Q: What does r2SCAN give for a NaTl-type ZnLi(111) slab (Fd-3m, No. 227) (slab thickness = 7.0 Å) (remark: doubtful)?
A: The N(E) within ~0.2 eV of EF is 0.318 states/eV per atom.